We ran LAK on r²SCAN geometries on an In atom (bonded to 6 O; 3.76 Å from the defect) at an O vacancy holding one H (charge +1; as H on metal; the missing O was bonded to 3 In and 1 Zn; nearest metals Zn at 1.9 Å, In at 2.1 Å, In at 2.2 Å, In at 2.4 Å and In at 3.6 Å) in amorphous phase of In-Ga-Zn-O with 4:1:1 cation stoichiometry (remark: such values missed their lab check, which had only other elements; a learned potential made the glass) and found that its ¹¹⁵In quadrupolar coupling constant C_Q is -290 MHz.
When gaseous AsFBr2 (name: dibromofluoroarsine) is calculated with ωB97M-V//ωB97X-D3(BJ), the cation relaxation energy (E$_{relaxed}$ − E$_{neutral}$ geometry) is -0.31 eV and the E(anion//anion) − E(anion//neutral) is -1.52 eV.
We ran r²SCAN+rVV10//rev-vdW-DF2 on the dissociation of adsorbed CH$_{3}$CH$_{2}$CHC to adsorbed CH$_{3}$CHCHC and H on Sc/Si-terminated ScSi(010) (unit cell with c < a < b) (remark: not checked against measurements; the program warned about an electronic state) and found that its ΔE of reaction with adsorbates at infinite separation is -0.02 eV.
We ran LDA on polar orthorhombic HfO$_{2}$ (space group 29) with a cation-site Ti fraction of 6.25% (Hf$_{30}$Ti$_{2}$O$_{64}$ SQS (one configuration), (001) film, in-plane strain -2% biaxial, single domain, long axis labelled 1, polarization axis labelled 3 with its sense taken from the fluorite parent) (remark: not checked against measurements) and found that its piezoelectric coefficient e$_{33}$ is -0.86 C/m², its piezoelectric coefficient e$_{31}$ is -0.86 C/m², its piezoelectric coefficient e$_{32}$ is -1.50 C/m², its piezoelectric coefficient e$_{15}$ is -0.03 C/m² and its piezoelectric coefficient e$_{24}$ is 0.90 C/m².
We ran r2SCAN on Au [Fm-3m] (in tension along [100], other stresses relaxed) (remark: past the first instability in r2SCAN) and found that its tensile stress (true) at 25% extension is 12.1 GPa, its tensile stress (true) at 27.5% extension is 12.6 GPa, its tensile stress (true) at 30% extension is 12.8 GPa, its tensile stress (true) at 32.5% extension is 12.9 GPa, its tensile stress (true) at 35% extension is 12.6 GPa and its tensile stress (true) at 37.5% extension is 12.2 GPa.
When the gas-phase dissociation InCl2(SMe)⁻ → InCl(SMe) + Cl⁻ is calculated with ωB97M-V//ωB97X-D3(BJ) (remark: not checked against measurements), the ΔE of dissociation at 0 K is 2.20 eV.
When Pd on W's site in free-standing monolayer 2H-WSe2 is calculated with HSE06 (remark: a hybrid suits the metal reservoir poorly; not checked against measurements), the E$_{form}$ (neutral, vs. fcc Pd and bcc W) is 3.74 eV.
When a Ti-for-Si substitution complexed with a Si-on-N antisite defect ($\mathrm{Ti_{Si}}$–$\mathrm{Si_{N}}$) in β-Si$_{3}$N$_{4}$ (charge +3, Cs symmetry, local vibrational mode: the 2nd highest of 4, mostly of atoms other than the defect's Si, in a phonon gap) is calculated with PBEsol at r²SCAN's lattice (remark: its lab check passed, but had no case like this), the vibrational frequency in the harmonic approximation is 818 1/cm.
When a C atom (bonded to 2 C and N) of intact adsorbed aniline on O-precovered Ru(0001) (0.25 ML, hcp sites, 2×2) (areal coverage of 0.99 per square nanometer) is calculated with r²SCAN ΔSCF on r²SCAN+rVV10 geometries (remark: its lab check passed, but had no case like this), the C 1s BE (vs. E$_{F}$, one-point calibration to experiment) is 285.43 eV.
When yttrium- and titanium-doped Pca2_1 ZrO$_{2}$ with the two dopants on 12.5% and 6.25% of the cation sites respectively and 3.12% of the O sites vacant for charge compensation (no applied stress, one SQS realization with cell contents Zr$_{26}$Y$_{4}$Ti$_{2}$O$_{62}$) is calculated with r²SCAN+rVV10 (remark: the polar phase is strongly distorted), the O effective coordination number is 3.3 and the mean interatomic distance from O to its bonded neighbors is 2.137 Å.
When B at the Σ9 (221)[1-10] symmetric tilt grain boundary in fcc Cu (one solute atom per 0.77 nm²) is calculated with RPBE (remark: only its sign in r2SCAN was checked against measurements), the Rice-Wang strengthening energy per solute atom (positive = strengthening, negative = embrittling), solute left at its as-cleaved site is 0.68 eV.
When the isolated neutral K–Ba diatomic system (lowest-energy electronic solution found, vs. two non-interacting atoms) is calculated with scalar-relativistic r²SCAN (remark: not checked against measurements), the interatomic potential at 3.25 Å is 0.178 eV, the interatomic potential at 3.5 Å is 0.010 eV and the interatomic potential at 3.75 Å is -0.092 eV.
When gaseous TaCl4(OiPr)⁺ (doublet, cation of: tetrachloro(isopropoxo)tantalum) is calculated with ωB97X-D3(BJ), the θ$_{max}$(Cl–Ta–O) is 106 degrees.
We ran ωB97M-V//ωB97X-D3(BJ) on the gas-phase dissociation HfCl2(NMe2) → HfCl(NMe2) + Cl (remark: not checked against measurements; the spin-orbit correction may lower a closed shell slightly too much) and found that its 0 K bond dissociation energy is 5.16 eV.
When the aqueous cleavage of the Si-N bond of Si(NHSiH3)(OSiH3)(OH)-NHSiH3 (a cluster model of silicon oxynitride) by water (helped by H3PO4) (3 further explicit waters, etchant at 1 mol/L, associative path) is calculated with PBE0-D3(BJ)/SMD//B3LYP-D4 (remark: this method missed its lab check; in ωB97M-V/SMD it lies below a neighboring minimum, so is no barrier from that side), the ΔG of TS2 vs. separated reactants (H transfer, 25 °C) is 30.9 kJ mol⁻¹.
We ran ωB97M-V//ωB97X-D3(BJ) on gaseous PH2Cl (name: chlorophosphine) and found that its first vertical ionization energy is 10.24 eV.